Calculated properties

At the r2SCAN on r2SCAN+rVV10 geometries level, a surface Cu atom (bonded to 9 Cu, and to O of the adsorbate; 0.1 Å above the adsorbate-free surface's top heavy atom; one of 7 alike) beside the adsorbed product of the step RuO4 → RuO3* + O* on pristine copper (111) substrate (adsorption density 1.14 nm⁻²) (remark: the product may have lower forms) shows a ground-state QTAIM charge of Cu of 0.21 e, a final-state partial charge on Cu from Bader analysis, including the charge of the core hole of 0.71 e and an initial-state ΔBE(Cu 2p3/2) range across like atoms (max − min) of 0.38 eV.